First-principles data

Within PBE+D3, In2GaAlO6 (P-6m2) is found to have a calculated smallest direct gap of 1.943 eV.